First-principles data

According to r2SCAN molecular dynamics, the recoil ejection of SiF from the surface of Si(100)-(2×1), with one Cl on each dimer atom, then modified (Cl replaced by F: 0.8 per nm²) (kick along the outward normal to the group SiF as a whole, which has 3 Si-Si bonds to the surface and whose Si lies 1.95 Å below the highest atom, 1.18 nm² cell at 0 K, one trajectory after a recoil of 8.288 eV) has a potential energy change at 105.31 fs of 6.40 eV and a potential energy change at 128.18 fs of 6.52 eV.
At the r2SCAN molecular dynamics level, the recoil ejection of HfBr3 from the surface of OH-covered amorphous HfO₂ (6.7 nm⁻²) whose OH was then replaced by Br at 6.7 nm⁻² (collective outward surface-normal recoil of 10.58 eV on HfBr₃ with its co-shared ligands, 2 Hf-O and 1 Br-Hf substrate bonds, Hf 2.07 Å below the highest atom, 1.19 nm² cell, 0 K, one trajectory) (remark: a learned potential made the glass) shows a potential energy change at 236.04 fs of 6.83 eV and a potential energy change at 281.03 fs of 6.59 eV.